Calculations on MoVC in P3m1 with r2SCAN meta-GGA (remark: without LO-TO splitting) yield an ω_max(Γ) of 660 cm-1. With DFT (PBEsol), we obtain for B2PSb in R3m (remark: without LO-TO splitting) an ω_max(Γ) of 764 cm-1. With PET-OMat-S (machine-learned potential), we obtain for ZnPt in P-6m2 (remark: without LO-TO splitting) an ω_max(Γ) of 218 cm-1. Calculations on YAl2Si2 in P-3m1 with DFT (PBEsol) (remark: without LO-TO splitting) yield an ω_max(Γ) of 382 cm-1. With PET-OMat-S (machine-learned potential), we obtain for B2 MgLa in Pm-3m (uniaxial strain ∥ [001]: -1%) (remark: without LO-TO splitting) an ω_max(Γ) of 193 cm-1. With DFT-LDA, we obtain for CaCAs2 in R-3m (remark: without LO-TO splitting) an ω_max(Γ) of 1107 cm-1. When SrS (NaCl type, Fm-3m) at ambient pressure is measured, the zone-centre TO phonon is 194 cm⁻¹. Calculations on rock-salt SrS in Fm-3m (at 4 GPa) with DFT (PBEsol) (remark: without LO-TO splitting) yield an ω_max(Γ) of 212 cm-1. Measurements on unstrained ZrC (Fm-3m) find a zone-centre TO phonon of 13 THz, or 434 cm⁻¹ (zone-centre optical mode, TO and LO not distinguished). Calculations on rock-salt ZrC (biaxially strained by +3% in the (001) plane) with r2SCAN meta-GGA (remark: without LO-TO splitting) yield an ω_max(Γ) of 446 cm-1.